First-principles data

When the gas-phase ligand exchange CuCl + Ga(CH3)3 → Cu(CH3) + Ga(CH3)2Cl is calculated with ωB97X-D3(BJ), the bond length r(Cu–Cl) (reactant 1, reacting bond) is 2.08 Å, the Mayer bond order of the first reactant's reacting copper–chlorine bond is 0.94, the Hirshfeld partial charge on the Cu atom of the first reactant is 0.42 e, the length of the reacting Ga–C bond in the second reactant is 1.97 Å, the Mayer bond order of the second reactant's reacting gallium–carbon bond is 1.03 and the Hirshfeld (stockholder) charge of gallium in the second reactant is 0.52 e.